First-principles data

Calculations on the point defect Cr$_{B}$ in c-boron nitride (charge -1, spin 2, about Cs symmetry, nucleus: B with 4 N at 1.50 to 1.58 Å, 2.61 Å from the atom with the most spin) with DFT-HSE06 yield a ¹¹B quadrupolar coupling constant C$_{Q}$ of -0.53 MHz, an EFG asymmetry parameter η of 0.38, a N↑ − N↓ in the atom's Voronoi cell of 0.026 electrons, a N$_{s}$↑ − N$_{s}$↓ in the atom's PAW sphere of 0.003 electrons and a p contribution to the site's PAW-sphere spin magnetisation of 0.006 electrons.